{"formula": "MgO", "case": "arsenic substituting for magnesium, neutral charge state, 1 unpaired electron, defect concentration 1 × 10²⁰ cm⁻³", "xc": "HSE06 (partly with r2SCAN force constants) + T-matrix and Boltzmann transport", "remark": "the same calculation in r2SCAN missed its lab check; leaves out scattering by the defect's spin or reorientation", "mean phonon relaxation rate due to defect scattering at 2 THz [ns⁻¹]": 2.1, "mean phonon relaxation rate due to defect scattering at 3 THz [ns⁻¹]": 270, "mean phonon relaxation rate due to defect scattering at 4 THz [ns⁻¹]": 45, "mean phonon relaxation rate due to defect scattering at 6 THz [ns⁻¹]": 110, "mean phonon relaxation rate due to defect scattering at 8 THz [ns⁻¹]": 120, "mean phonon relaxation rate due to defect scattering at 12 THz [ns⁻¹]": 170}
{"formula": "zinc-blende BP", "case": "interstitial tantalum, 1E20 defects/cc, defect charge +1, free-carrier scattering off", "xc": "r2SCAN + T-matrix and Boltzmann transport", "remark": "this method missed its lab check on dopants that give free carriers", "mean phonon relaxation rate due to defect scattering at 1.5 THz [ns⁻¹]": 2.6, "mean phonon relaxation rate due to defect scattering at 2 THz [ns⁻¹]": 11, "mean phonon relaxation rate due to defect scattering at 3 THz [ns⁻¹]": 190, "mean phonon relaxation rate due to defect scattering at 4 THz [ns⁻¹]": 610, "mean phonon relaxation rate due to defect scattering at 6 THz [ns⁻¹]": 220, "mean phonon relaxation rate due to defect scattering at 8 THz [ns⁻¹]": 260}
{"formula": "GaAs", "case": "gold substituting for gallium, 1×10^20 uncharged defects per cm³, each with 2 unpaired electrons", "xc": "HSE06 (partly with r2SCAN force constants) + T-matrix and Boltzmann transport", "remark": "the same calculation in r2SCAN missed its lab check; leaves out scattering by the defect's spin or reorientation; rough, as its electronic state depends on the k-points", "mean phonon relaxation rate due to defect scattering at 0.5 THz [ns⁻¹]": 0.59, "mean phonon relaxation rate due to defect scattering at 1 THz [ns⁻¹]": 55, "mean phonon relaxation rate due to defect scattering at 1.5 THz [ns⁻¹]": 170, "mean phonon relaxation rate due to defect scattering at 2 THz [ns⁻¹]": 85, "mean phonon relaxation rate due to defect scattering at 3 THz [ns⁻¹]": 62, "mean phonon relaxation rate due to defect scattering at 4 THz [ns⁻¹]": 68}
{"formula": "ZnInGaO4", "sg": "R3m", "case": "tantalum substituting for zinc, ordered approximant, net defect charge +3 e, 1×10²⁶ defects/m³, e-ph scattering omitted", "xc": "PBEsol (partly with r2SCAN force constants) + T-matrix and Boltzmann transport", "remark": "the same calculation in r2SCAN missed its lab check on dopants that give free carriers; the defect's scattering is probably a little low; the real, disordered material conducts heat much less well", "mean phonon relaxation rate due to defect scattering at 0.5 THz [ns⁻¹]": 0.073, "mean phonon relaxation rate due to defect scattering at 1 THz [ns⁻¹]": 1.7}
{"formula": "alpha-Al2O3", "sg": "R-3c", "case": "C on O's site, neutral, 2 unpaired electrons, 1e20 defects/cm³", "xc": "PBEsol (partly with r2SCAN force constants) + T-matrix and Boltzmann transport", "remark": "the same calculation in r2SCAN missed its lab check; leaves out scattering by the defect's spin or reorientation", "mean phonon relaxation rate due to defect scattering at 2 THz [ns⁻¹]": 0.15, "mean phonon relaxation rate due to defect scattering at 3 THz [ns⁻¹]": 0.83, "mean phonon relaxation rate due to defect scattering at 4 THz [ns⁻¹]": 2.8, "mean phonon relaxation rate due to defect scattering at 6 THz [ns⁻¹]": 27, "mean phonon relaxation rate due to defect scattering at 8 THz [ns⁻¹]": 59, "mean phonon relaxation rate due to defect scattering at 12 THz [ns⁻¹]": 80}
{"formula": "ZnSe", "case": "germanium substituting for zinc, neutral charge state, defect density 1×10²⁰ cm⁻³", "xc": "PBEsol (partly with r2SCAN force constants) + T-matrix and Boltzmann transport", "remark": "the same calculation in r2SCAN missed its lab check; from a small supercell, whose images affect the defect strongly", "mean phonon relaxation rate due to defect scattering at 0.5 THz [ns⁻¹]": 0.87, "mean phonon relaxation rate due to defect scattering at 1 THz [ns⁻¹]": 130, "mean phonon relaxation rate due to defect scattering at 1.5 THz [ns⁻¹]": 65, "mean phonon relaxation rate due to defect scattering at 2 THz [ns⁻¹]": 41, "mean phonon relaxation rate due to defect scattering at 3 THz [ns⁻¹]": 14}
{"formula": "diamond cubic Si", "sg": "Fd-3m", "case": "Rh on Si's site, charge -1, no free-carrier scattering, 1e20 defects/cm³", "xc": "r2SCAN + T-matrix and Boltzmann transport", "remark": "this method missed its lab check on dopants that give free carriers; rough, as its electronic state depends on the k-points; its structure depends on the supercell's size", "mean phonon relaxation rate due to defect scattering at 1 THz [ns⁻¹]": 3.0, "mean phonon relaxation rate due to defect scattering at 1.5 THz [ns⁻¹]": 39, "mean phonon relaxation rate due to defect scattering at 2 THz [ns⁻¹]": 600, "mean phonon relaxation rate due to defect scattering at 3 THz [ns⁻¹]": 290, "mean phonon relaxation rate due to defect scattering at 4 THz [ns⁻¹]": 160, "mean phonon relaxation rate due to defect scattering at 6 THz [ns⁻¹]": 120}
{"formula": "zinc-blende AlP", "sg": "F-43m", "case": "B on P's site, neutral, 2 unpaired electrons, 1e20 defects/cm³", "xc": "PBEsol (partly with r2SCAN force constants) + T-matrix and Boltzmann transport", "remark": "the same calculation in r2SCAN missed its lab check; leaves out scattering by the defect's spin or reorientation; rough, as its electronic state depends on the k-points", "mean phonon relaxation rate due to defect scattering at 1 THz [ns⁻¹]": 1.3, "mean phonon relaxation rate due to defect scattering at 1.5 THz [ns⁻¹]": 12, "mean phonon relaxation rate due to defect scattering at 2 THz [ns⁻¹]": 94, "mean phonon relaxation rate due to defect scattering at 3 THz [ns⁻¹]": 100, "mean phonon relaxation rate due to defect scattering at 4 THz [ns⁻¹]": 87, "mean phonon relaxation rate due to defect scattering at 6 THz [ns⁻¹]": 79}
{"formula": "AlN", "case": "molybdenum substituting for aluminum, charge state -1, 4 unpaired electrons, free-carrier scattering neglected, defect concentration 1 × 10²⁰ cm⁻³", "xc": "PBEsol (partly with r2SCAN force constants) + T-matrix and Boltzmann transport", "remark": "the same calculation in r2SCAN missed its lab check on dopants that give free carriers; the defect's scattering is probably a little low; leaves out scattering by the defect's spin or reorientation; rough, as an atom is too loosely held to be harmonic; rough, as its distortion may be an artifact of one k-point", "mean phonon relaxation rate due to defect scattering at 2 THz [ns⁻¹]": 12, "mean phonon relaxation rate due to defect scattering at 3 THz [ns⁻¹]": 190, "mean phonon relaxation rate due to defect scattering at 4 THz [ns⁻¹]": 91, "mean phonon relaxation rate due to defect scattering at 6 THz [ns⁻¹]": 120, "mean phonon relaxation rate due to defect scattering at 8 THz [ns⁻¹]": 130, "mean phonon relaxation rate due to defect scattering at 12 THz [ns⁻¹]": 120}
{"formula": "3C-SiC", "sg": "F-43m", "case": "Li on C's site, charge +1, 2 unpaired electrons, Li relaxed off the site, like an interstitial beside a vacancy, no free-carrier scattering, 1e20 defects/cm³", "xc": "r2SCAN + T-matrix and Boltzmann transport", "remark": "this method missed its lab check on dopants that give free carriers; the defect's scattering is probably a little low; leaves out scattering by the defect's spin or reorientation; rough, as a distortion around the defect is nearly unstable", "mean phonon relaxation rate due to defect scattering at 2 THz [ns⁻¹]": 43, "mean phonon relaxation rate due to defect scattering at 3 THz [ns⁻¹]": 290, "mean phonon relaxation rate due to defect scattering at 4 THz [ns⁻¹]": 280, "mean phonon relaxation rate due to defect scattering at 6 THz [ns⁻¹]": 200, "mean phonon relaxation rate due to defect scattering at 8 THz [ns⁻¹]": 170, "mean phonon relaxation rate due to defect scattering at 12 THz [ns⁻¹]": 140}
{"formula": "monoclinic Ga2O3", "case": "carbon substituting for oxygen, threefold-coordinated O site with two tetrahedral Ga neighbors, charge state -1, 1 unpaired electron, no free-carrier scattering, 1×10²⁰ defects/cm³", "xc": "PBEsol (partly with r2SCAN force constants) + T-matrix and Boltzmann transport", "remark": "the same calculation in r2SCAN missed its lab check on dopants that give free carriers; the defect's scattering is probably a little low; leaves out scattering by the defect's spin or reorientation", "mean phonon relaxation rate due to defect scattering at 1.5 THz [ns⁻¹]": 0.47, "mean phonon relaxation rate due to defect scattering at 2 THz [ns⁻¹]": 2.1, "mean phonon relaxation rate due to defect scattering at 3 THz [ns⁻¹]": 16, "mean phonon relaxation rate due to defect scattering at 4 THz [ns⁻¹]": 38, "mean phonon relaxation rate due to defect scattering at 6 THz [ns⁻¹]": 36}
{"formula": "monoclinic ZrO2", "case": "vacancy on O's site, threefold O site, neutral, 1×10²⁰ cm⁻³", "xc": "PBEsol (partly with r2SCAN force constants) + T-matrix and Boltzmann transport", "remark": "the same calculation in r2SCAN missed its lab check; the change in the bonds probably reaches beyond the atoms calculated; the host's anharmonic force constants fit less well than usual; a lower structure may have been missed; this charge state may not be the stable one", "mean phonon relaxation rate due to defect scattering at 1.5 THz [ns⁻¹]": 1.5, "mean phonon relaxation rate due to defect scattering at 2 THz [ns⁻¹]": 5.3, "mean phonon relaxation rate due to defect scattering at 3 THz [ns⁻¹]": 56, "mean phonon relaxation rate due to defect scattering at 4 THz [ns⁻¹]": 57, "mean phonon relaxation rate due to defect scattering at 6 THz [ns⁻¹]": 64, "mean phonon relaxation rate due to defect scattering at 8 THz [ns⁻¹]": 71}
{"formula": "InP", "case": "chlorine substituting for phosphorus, charge state 0, off-center Cl resembling a vacancy-interstitial pair, defect density 1e20 cm⁻³", "xc": "r2SCAN + T-matrix and Boltzmann transport", "remark": "this method missed its lab check; rough, as an atom is too loosely held to be harmonic", "mean phonon relaxation rate due to defect scattering at 0.5 THz [ns⁻¹]": 0.83, "mean phonon relaxation rate due to defect scattering at 1 THz [ns⁻¹]": 62, "mean phonon relaxation rate due to defect scattering at 1.5 THz [ns⁻¹]": 130, "mean phonon relaxation rate due to defect scattering at 2 THz [ns⁻¹]": 72, "mean phonon relaxation rate due to defect scattering at 3 THz [ns⁻¹]": 65}